First-principles data

According to r2SCAN+rVV10, a (0 1 1)-oriented surface of Sb(N3)Cl4 (space group P21/c) has a specific surface energy of 0.1 J/m².
According to r2SCAN, the (101) surface of SrRhBi (space group Pnma) has a specific surface energy of 0.6 J/m².
According to r2SCAN, a (11-20)-oriented surface of Bi6ZrO12 (space group R-3) (remark: perhaps lowered by a distortion) has a specific surface energy of 0.3 J/m².
At the r2SCAN level, a (0 1 0)-oriented surface of Ag2GeSeS2 (space group Cmc21) shows a specific surface energy of 0.2 J/m².
At the r2SCAN level, a (2 0 1)-oriented surface of Tm4S3 (space group Cmmm) shows a specific surface energy of 0.8 J/m².
At the r2SCAN level, a (02-21)-oriented surface of Y3Ga3Al2SnO14 (space group P321) shows a specific surface energy of 1.4 J/m².
At the r2SCAN level, a (3 1 1)-oriented surface of G-phase Sc6Ni16Ge7 shows a specific surface energy of 2.0 J/m².
According to r2SCAN, a (01-15)-oriented surface of Zr3VFe8 (space group R3m) has a specific surface energy of 2.5 J/m².